DFT results

compound; symmetry; system; theory; remark; result
Si; -; fluorine–germanium complex (F_i–Ge_Si), spin magnetic moments of 1 and 0 μB in charge states 0 and -1, respectively, metastable in charge state -1; HISS; "one charge is never the lowest (negative U); it has rearranged away from the named sites; the pair isn't bound at some charges; one charge would lose its carrier to a band"; "ΔQ (0/-1) 2.37 amu^½ Å; largest atomic displacement between the 0 and -1 charge states 0.27 angstrom"
4H-SiC; P6_3mc; silicon–aluminum complex (Si_C–Al_Si), on the quasi-cubic site of C and the quasi-cubic site of Si, net spin 0 μB at charge +1 and 1 μB at charge 0; DD-r2SCAN; -; "ΔQ (+1/0) 1.64 amu^½ Å; largest atomic displacement between the +1 and 0 charge states 0.25 angstrom"
m-HfO2; -; vacancy–silicon complex (v_O–Si_Hf), O site, CN = 3 (Hf), d_avg = 2.08 Å, M = 0 μB (q = +2), 1 μB (q = +1); HSE; one charge is never the lowest (negative U); "ΔQ (+2/+1) 4.84 amu^½ Å; largest atomic displacement between the +2 and +1 charge states 0.41 angstrom"
low quartz (SiO2); -; vacancy–magnesium complex (v_O–Mg_Si), spin magnetic moments of 1 and 0 μB in charge states -1 and -2, respectively, metastable in charge state -2; DD-r2SCAN; -; "ΔQ (-1/-2) 3.05 amu^½ Å; largest atomic displacement between the -1 and -2 charge states 0.37 angstrom"